Calculated properties

Task: estimate the PET-OMAD-S (machine-learned potential) result for trigonal indium gallium antimonide (In₅GaSb₆) in #156.
Answer: formation energy -0.1 eV/atom

Task: estimate the MACE-MPA-0 (machine-learned potential) result for orthorhombic Sc₈AsPS₄ in #38.
Answer: formation energy -1.5 eV/atom

Task: estimate the WC result for Mg2ScNbO6 in Fm-3m (remark: doubtful: it includes the strain energy of another functional's geometry).
Answer: formation energy -2.6 eV/atom

Q: What does r2SCAN give for cubic intermetallic UPt₄Ag in #216 (remark: doubtful: the cells may be in different spin or electronic states, so their differences needn't come from the stated change)?
A: The formation energy is -0.6 eV/atom.

Q: What does PBEsol give for monoclinic thallium iridium sulfide (Tl₄IrS₄) in #12?
A: The formation energy is -0.2 eV/atom.

Q: What does r2SCAN give for tetragonal AgGdOTe in #129?
A: The formation energy is -2.0 eV/atom.

Q: What does PBEsol give for monoclinic copper cadmium aluminum telluride (CuCdAlTe₃) in #8?
A: The formation energy is -0.3 eV/atom.

Task: estimate the AM05 result for tetragonal beryllium telluride in #136 (remark: doubtful: it includes the strain energy of another functional's geometry).
Answer: formation energy -0.3 eV/atom

Q: What does PBEsol give for hexagonal intermetallic Mg₃La₃Pt₂Ni in #189?
A: The formation energy is -0.7 eV/atom.

Task: estimate the PBEsol result for rhombohedral B₇PAs₂Sb₄ in #160.
Answer: formation energy 0.2 eV/atom

Task: estimate the PBEsol result for monoclinic W₄MoNbCN₅ in #6.
Answer: formation energy -0.5 eV/atom

Q: What does LDA give for orthorhombic intermetallic Fe₇Ni in #47 (remark: doubtful: it includes the strain energy of another functional's geometry)?
A: The formation energy is 0.1 eV/atom.

Q: What does RPA@r2SCAN give for hexagonal vanadium nitride (V₃N) in #182?
A: The formation energy is -0.7 eV/atom.

Task: estimate the GAM result for tetragonal hafnium iron silicide (HfFeSi) in #129 (remark: doubtful: it relaxed to a cell whose proportions differ from the given one's by over 8%).
Answer: formation energy -0.7 eV/atom

Q: What does PBEsol give for tetragonal intermetallic Sc₅Mn₄Pd in #123?
A: The formation energy is -0.1 eV/atom.

Q: What does optB88-vdW give for monoclinic InPS in #12?
A: The formation energy is -0.3 eV/atom.